DFT results

Calculations on Bi3AsSe3Te3 (R3m) with r²SCAN+D3(BJ) yield a me* of 0.13 m_0.
With DFT-LDA, we obtain for Ru3Mo3Al2 (R32) a density of electronic states g(E) within roughly 0.2 eV on either side of the Fermi level of 0.791 states/eV per atom.
With DFT (PBEsol), we obtain for Al3CoSc3Ge2 (P-62m) a K0 of 109 GPa.
With DD-RSH-CAM+SOC, we obtain for ZnCdTl2F6 (P4/mmm) (biaxially strained by +2.4% in the (001) plane) a theoretical VBM–CBM gap of 6.40 eV.